DFT results

We ran ωB97M-V//r2SCAN+rVV10 on the etch step (*Ge)(*Si)(*SiH)SiF + HF(g) → (*Ge)(*SiH)SiF2 + *SiH (HF breaking the Si-Si back bond; Ge in place of one of the site's Si neighbours) on Si(100)-(2×1), with one H on each dimer atom (1.18 nm² cell) (remark: r2SCAN+rVV10 missed its lab check on barriers) and found that its Ea from the adsorbed state is 1.77 eV, its apparent activation barrier relative to the separated reactants is 1.40 eV and its reverse activation energy is 2.32 eV.
We ran ωB97M-V//r2SCAN+rVV10 on the ligand transfer F* + Al(CH3)3 → CH3* + AlF(CH3)2, which hands CH3 to a top Si atom (originally bonded to 3 O and 1 F) on amorphous SiO2 with 4.1 F per nm² (1.45 nm² cell) (remark: r2SCAN+rVV10 missed its lab check on barriers; one patch of a glass that a learned potential made) and found that its Ea from the adsorbed state is 0.91 eV, its apparent activation barrier relative to the separated reactants is 0.25 eV, its reverse barrier height referenced to the adsorbed products is 1.65 eV and its highest overall barrier between any state and a later state, with the desorption step counted is 0.91 eV.